MgCd$_3$SeTe$_3$ (Pmm2, #25) by optPBE-vdW -> hole effective mass m$_h$* harmonically averaged over directions 0.204 m₀, Hill shear modulus 12.75 GPa, Hill-averaged Young's modulus 34.31 GPa, ν$_H$ 0.346, longitudinal sound velocity v$_l$ (polycrystalline) 3.287 km s⁻¹
La4Sc2O9 (P-3m1) by r2SCAN meta-GGA -> hole effective mass m$_h$* harmonically averaged over directions 1.780 m₀
CuInSiTe4 (I-4) by PBEsol+D3(BJ) -> hole effective mass m$_h$* harmonically averaged over directions 0.200 m₀
Na$_2$BaSiSe$_4$ (I-42m, #121) by mBEEF -> hole effective mass m$_h$* harmonically averaged over directions 1.133 m₀
Mg2Cd2BeSe5 (Imm2) by DFT (PBEsol) -> hole effective mass m$_h$* harmonically averaged over directions 0.629 m₀, Hill shear modulus 18.54 GPa, Hill-averaged Young's modulus 49.78 GPa, ν$_H$ 0.343, longitudinal sound velocity v$_l$ (polycrystalline) 4.127 km s⁻¹
Cd$_2$MgZn$_3$O$_6$ (P1, #1) by DFT (PBEsol) -> hole effective mass m$_h$* harmonically averaged over directions 0.343 m₀
Pb4CdS4Se (R3m) by r2SCAN+rVV10 -> hole effective mass m$_h$* harmonically averaged over directions 0.233 m₀
Ca2MgTeS2 (C2/c) by HSE06 hybrid DFT -> hole effective mass m$_h$* harmonically averaged over directions 0.490 m₀, Hill shear modulus 34.59 GPa, Hill-averaged Young's modulus 85.36 GPa, Γ-point frequency of the computational cell's topmost phonon branch 312.0 cm-1, ν$_H$ 0.234, longitudinal sound velocity v$_l$ (polycrystalline) 5.449 km s⁻¹
Zn6SSe2Te3 (Pm) by DFT-LDA -> hole effective mass m$_h$* harmonically averaged over directions 0.211 m₀
Na$_2$SrPbI$_6$ (R3, #146) by DFT-LDA -> hole effective mass m$_h$* harmonically averaged over directions 1.371 m₀
GaSeI (P2$_1$/m, #11) by SCAN -> hole effective mass m$_h$* harmonically averaged over directions 1.015 m₀
Ag$_2$SnGeBr$_6$ (R3, #146) by DFT (PBEsol) (remark: doubtful: two programs disagree under PBEsol) -> hole effective mass m$_h$* harmonically averaged over directions 0.664 m₀, polycrystalline shear wave velocity 0.821 km s⁻¹, Debye temperature from elastic wave velocities 90.36 K
NaCd2GaO4 (I-42m) by PBEsol+U -> hole effective mass m$_h$* harmonically averaged over directions 0.580 m₀, Hill shear modulus 21.06 GPa, Hill-averaged Young's modulus 58.23 GPa, elastic modulus C$_{11}$ 132.6 GPa, elastic modulus C$_{12}$ 78.59 GPa, elastic modulus C$_{13}$ 83.03 GPa
Tl3SeCl (C2/m) by r2SCAN meta-GGA -> hole effective mass m$_h$* harmonically averaged over directions 0.426 m₀
ZnCd$_3$Se$_2$Te$_2$ (Cmm2, #35) by r2SCAN meta-GGA -> hole effective mass m$_h$* harmonically averaged over directions 0.234 m₀
KYLuF7 (Amm2) by r2SCAN meta-GGA (remark: doubtful) -> hole effective mass m$_h$* harmonically averaged over directions 6.917 m₀